DFT results

V_O–N complex near the interface of SiO2 with Si(001), model 2, depth in Si = 0.8 Å, relative to interface 1
functional: DFT-r2SCAN
remark: one site in one model; includes a wider rearrangement of the stack; its depth differs with its charge; not checked against measurements
passivation energy E_pass vs. molecular N2 (E_F = E_v + E_g/2 of Si, exothermic if negative): -1.00 eV
defect passivation energy with NH3 as the reactant and 3/2 H2 as the byproduct (Fermi energy at the center of the silicon bandgap, negative if exothermic): -0.01 eV

reaction CoCp(CO)2* → Co(cyclo[CCHCHCHCH])(CO)2* + H* on Si-terminated CoSi2(111) precovered with 6.1 Co per nm², supercell area of 1.49 nm²
functional: RPBE//rev-vdW-DF2
remark: an adsorbed state may be short-lived; it may split as it lands
forward activation barrier from the adsorbed reactant: 0.62 eV

hydroxylated wz-ZnO(0001) (5.6 μ-OH nm⁻²), O atom (in C3H10NOSn; bonded to H and Sn, and to Zn of the surface) of the adsorbed product of the step O-SnMe(NMe2)2* + H2O → O-SnMe(NMe2)(OH)* + HNMe2 (earlier: SnMe(NMe2)3 binds at O-H and loses NMe2 as HNMe2), surface coverage 0.92 nm⁻²
functional: HSE06 ΔSCF on r2SCAN+rVV10 geometries
remark: its lab check passed, but had no case like this; the slab has an unscreened polarization field; the slab's own field lowers the top's lines by roughly 0.2 eV against the substrate's; the product may have lower forms
E_B(O 1s) (adsorbate-free surface E_vac = 0, calibrated to one experimental line): 534.59 eV
binding energy offset of the oxygen 1s photoemission peak from the substrate's own peak: 1.48 eV

individual Ni adatom on W(110) at +1.5% (tensile) in-plane biaxial strain
functional: r2SCAN+rVV10
remark: this method missed its lab check on metal adatoms
E_b of the adatom relative to the free atom (negative = bound): -4.785 eV

rhenium adatom on a free-standing trigonal-prismatic (2H) MoS2 monolayer
functional: DFT-HSE06
remark: the same atoms are lower as another defect; not checked against measurements
binding energy of the free neutral atom to the sheet (positive if bound): 0.98 eV

Mg at the Ga site near the GaN(0001) interface with Al2O3 on top, 6.2 Å deep in GaN, interface 1, Ga-face (0001) GaN/Al2O3
functional: DFT-r2SCAN
remark: one site in one model; shallow levels aren't counted
charge state stable throughout the band gap of GaN: -1 e

ZrC (Fm-3m, cubic), under [111] uniaxial tensile stress
functional: DFT-PBEsol
true stress in tension at 15% strain: 51.3 GPa

alpha-Al2O3 (R-3c, rhombohedral), point defect Mo_Al, charge 0, spin 3/2, about C3 symmetry, nucleus: Al with 6 O at 1.85 to 2.00 Å, 3.53 Å from the atom with the most spin, mean of 3 alike
functional: r2SCAN on HSE06 geometries
remark: the isotropic part lacks core polarization
isotropic component of the aluminum-27 hyperfine interaction: 5.76 MHz
²⁷Al anisotropic hyperfine constant b (A∥ = a + 2b): 0.72 MHz

HfSiO4 (I41/amd, tetragonal), Si_Hf–F_O pair, most stable geometry for each charge state
functional: DFT-HSE06
remark: the supercell may bias an open shell's anisotropy; it may have changed its form; not checked against measurements
formation energy at -2% (001) biaxial strain relative to the unstrained crystal, q = 0: -172 meV

amorphous InGaZnO4 with a low mass density of 5.53 g cm⁻³, O atom (bonded to 3 Ga; to 4 Ga without the defect; 2.17 Å from the defect) at an O vacancy with one H 4.3 Å away (charge +1; as H on metal; the missing O was bonded to 3 Ga and 1 Zn; the metals nearest to the vacant site are Ga at 2.1 Å, Zn at 2.2 Å, Ga at 2.4 Å, Ga at 2.5 Å and Ga at 3.1 Å)
functional: HSE06 on r2SCAN geometries
remark: such values missed their lab check; a learned potential made the glass; the structure isn't a minimum in HSE06
¹⁷O quadrupolar coupling constant C_Q: 6.34 MHz

the aqueous oxidation of the Si-H bond of Si-H on the dimer of a nine-atom cage cut from Si(100) and capped with H (a cluster model of silicon) by peracetic acid with HF, 3 further explicit waters, etchant at 1 mol/L, its parts already together, one-step oxidation
functional: LC-ωPBE-D3(BJ)/SMD//B3LYP-D4
remark: this method missed its lab check; the change with temperature is unreliable
decadic logarithm of the Eyring–Polanyi rate per bond in s⁻¹ at 80 °C with the pre-formed etchant complex at 1 mol dm⁻³: -10.8

reaction Ir(MeCp)(cod)* → Ir(cyclo[CCH2CH2CHCHCH2CH2CH])(MeCp)* + H* on Ir(211), cod: 1,5-cyclooctadiene
functional: RPBE//rev-vdW-DF2
remark: an adsorbate's ring lies on the surface, and has nearly left its metal
forward activation barrier from the adsorbed reactant: 0.38 eV